Calculated properties

Formula	System	Theory	Remark	Shift in adsorption energy vs. the clean surface (positive if weaker) [eV]
HCOOH on Ru(0001) precovered with C10H14 (p-cymene) at 0.6 per nm²	1.59 nm² cell, cymene: p-cymene	RPBE//rev-vdW-DF2	the same calculation in rev-vdW-DF2 missed its lab check on clean surfaces; the clean surface's cell may differ in width	0.12
SiHI2 adsorbate on delta-Ni2Si(100) indexed with b < a < c, Ni termination, precovered with Cl at 5.7 nm⁻²	lateral cell area: 1.05 nm²	RPBE//rev-vdW-DF2	the same calculation in rev-vdW-DF2 missed its lab check on clean surfaces; an adsorbed state may be short-lived	1.12
SiH3CH3* on NbSi2(10-12) (Si-terminated) with 5.2 I per nm² pre-adsorbed	lateral cell area: 1.53 nm²	rev-vdW-DF2	this method missed its lab check on clean surfaces; the surface itself rearranges; an adsorbed state may be short-lived; it binds differently on the clean surface	0.44
SiH3N(CH3)2 adsorbed on Si-terminated C54-TiSi2(111) precovered with 5.9 I per nm²	1.36 nm² cell	optB88-vdW//rev-vdW-DF2	the same calculation in rev-vdW-DF2 missed its lab check on clean surfaces; an adsorbed state may be short-lived; the layer has a lower arrangement that the search missed; it binds differently on the clean surface	0.34
SiH4(ads) on TaSi2(10-12) with Si termination and a precoverage of 11.8 Si/nm²	lateral cell area: 1.53 nm²	rev-vdW-DF2	this method missed its lab check on clean surfaces; an adsorbed state may be short-lived; the clean surface was searched harder than the layer; it binds differently on the clean surface	0.49
H2O adsorbed on Si-terminated IrSi(011) (axes b < a < c) precovered with 5.1 OH per nm²	lateral cell area: 1.57 nm²	optB88-vdW//rev-vdW-DF2	the same calculation in rev-vdW-DF2 missed its lab check on clean surfaces; it binds differently on the clean surface	-0.06
Co(CH2CHCH2)(CO)3_ad on the CoSi(100) facet terminated by both Co and Si and already bearing CH2CHCH2 at a surface density of 2.6 nm⁻²	lateral cell area: 1.56 nm²	rev-vdW-DF2	this method missed its lab check on clean surfaces; an adsorbed state may be short-lived	0.46
CHOH adsorbed on the Ir(211) surface with 1.6 preadsorbed EtCp ligands per nm²	lateral cell area: 1.82 nm²	r2SCAN+rVV10//rev-vdW-DF2	the same calculation in rev-vdW-DF2 missed its lab check on clean surfaces; the clean surface's cell may differ in width	-0.03
adsorbed Al(C2H5)3 on iPr-dad-precovered (1.2 nm⁻²) Al/Ni-terminated NiAl(110)	1.64 nm² cell, iPr-dad: 1,4-diisopropyl-1,4-diazabutadiene	rev-vdW-DF2	this method missed its lab check on clean surfaces; the clean surface's cell may differ in width	0.00
SiH2I2/PtSi(011) (b < a < c setting, Si-terminated) with 15.8 Si/nm² preadsorbed	lateral cell area: 1.58 nm²	r2SCAN+rVV10//rev-vdW-DF2	the same calculation in rev-vdW-DF2 missed its lab check on clean surfaces; the search may have missed a lower arrangement of the layer; it binds differently on the clean surface	0.02
SiHCl3 on NiSi(111) (Ni/Si termination) precovered by N,N′-dimethylacetamidinate at 1.9 per nm²	1.54 nm² cell, Me-amd: N,N'-dimethylacetamidinate	rev-vdW-DF2	this method missed its lab check on clean surfaces; the clean surface's cell may differ in width	-0.21
Mo(CO)6 adsorbate on a tetragonal MoSi2(112) slab with Si termination and a pre-existing I adlayer of 4.8 atoms nm⁻²	lateral cell area: 1.65 nm²	optB88-vdW//rev-vdW-DF2	the same calculation in rev-vdW-DF2 missed its lab check on clean surfaces; an adsorbed state may be short-lived; it binds differently on the clean surface	0.13
Ru(acac)3 adsorbed on Al-terminated RuAl(100) precovered with 14.9 Al per nm²	1.61 nm² cell, acac: acetylacetonate	r2SCAN+rVV10//rev-vdW-DF2	the same calculation in rev-vdW-DF2 missed its lab check on clean surfaces; the layer is metastable; it binds differently on the clean surface	-0.66
MoCl4/Mo3Si(110) (Si termination, N(CH3)2 precoverage 3.7 nm⁻²)	lateral cell area: 1.35 nm²	RPBE//rev-vdW-DF2	the same calculation in rev-vdW-DF2 missed its lab check on clean surfaces; the layer rearranges into a higher form than its reference, and a lower one may exist; it may split as it lands; the search may have missed a lower arrangement of the layer	1.29
AlH(CH3)2/Al3Ta(110) (Al termination, CH3O precoverage 8.6 nm⁻²)	lateral cell area: 1.4 nm²	rev-vdW-DF2	this method missed its lab check on clean surfaces; the surface itself rearranges; the layer rearranges into a higher form than its reference, and a lower one may exist; an adsorbed state may be short-lived; the layer has a lower arrangement that the search missed; it binds differently on the clean surface	1.15
TiI4(ads) on Al3Ti(110) with Al termination and a precoverage of 17.1 Al/nm²	lateral cell area: 1.4 nm²	r2SCAN+rVV10//rev-vdW-DF2	the same calculation in rev-vdW-DF2 missed its lab check on clean surfaces; an adsorbed state may be short-lived; it may split as it lands; may include the slab's own magnetism	0.79
SiH2I2 adsorbed on Si-terminated MnP-type RhSi(011) (axes b < a < c) precovered with 4.4 CH2CHCH2 per nm²	lateral cell area: 1.58 nm²	optB88-vdW//rev-vdW-DF2	the same calculation in rev-vdW-DF2 missed its lab check on clean surfaces; an adsorbed state may be short-lived; it may split as it lands; it binds differently on the clean surface	0.19
H2_ad on the RhAl(110) facet terminated by both Al and Rh and already bearing CH3 at a surface density of 8.9 nm⁻²	lateral cell area: 1.01 nm²	rev-vdW-DF2	this method missed its lab check on clean surfaces; it may split as it lands; it binds differently on the clean surface	0.45
H2O adsorbed on Rh(111) precovered with 1.3 hfac per nm²	1.57 nm² cell, hfac: hexafluoroacetylacetonate	r2SCAN+rVV10//rev-vdW-DF2	the same calculation in rev-vdW-DF2 missed its lab check on clean surfaces; the slab's lower magnetic state isn't used; the clean surface's cell may differ in width	-0.58
Co(CO)4 adsorbed on the H-precovered (4.4 nm⁻²), Al/Co-terminated CoAl(110) surface	lateral cell area: 0.91 nm²	RPBE//rev-vdW-DF2	the same calculation in rev-vdW-DF2 missed its lab check on clean surfaces; it may split as it lands; an adsorbed state may be short-lived	0.12
AlI3 on Al/Sc-terminated Al3Sc(111) with preadsorbed acac (2.5 nm⁻²)	2.03 nm² cell, acac: acetylacetonate	RPBE//rev-vdW-DF2	the same calculation in rev-vdW-DF2 missed its lab check on clean surfaces; the layer rearranges into a higher form than its reference, and a lower one may exist; an adsorbed state may be short-lived; the clean surface's cell may differ in width	2.29
MoCl5 on H/Mo(321) at an H precoverage of 10.8 atoms/nm²	lateral cell area: 1.11 nm²	optB88-vdW//rev-vdW-DF2	the same calculation in rev-vdW-DF2 missed its lab check on clean surfaces; it may split as it lands; an adsorbed state may be short-lived	1.77
Co(Me-amd)2 adsorbed on Si-terminated CoSi2(111) precovered with 6.1 Co per nm²	1.49 nm² cell, Me-amd: N,N'-dimethylacetamidinate	RPBE//rev-vdW-DF2	the same calculation in rev-vdW-DF2 missed its lab check on clean surfaces; it binds differently on the clean surface	0.57
SiH2I adsorbate on a tetragonal WSi2(112) slab with Si termination and a pre-existing O adlayer of 12.9 atoms nm⁻²	lateral cell area: 1.24 nm²	RPBE//rev-vdW-DF2	the same calculation in rev-vdW-DF2 missed its lab check on clean surfaces; the surface itself rearranges; an adsorbed state may be short-lived; may include a further rebuilding of the surface	0.91
Al(CH3)2 adsorbed at 8.8 Cl nm⁻² precoverage on the Al-terminated γ-TiAl(110) surface	lateral cell area: 1.37 nm²	r2SCAN+rVV10//rev-vdW-DF2	the same calculation in rev-vdW-DF2 missed its lab check on clean surfaces; the surface itself rearranges; the layer rearranges into a lower form than its reference; an adsorbed state may be short-lived; the search may have missed a lower arrangement of the layer; may include a further rebuilding of the surface; the layer is metastable; the slab's lower magnetic state isn't used; it binds differently on the clean surface	0.16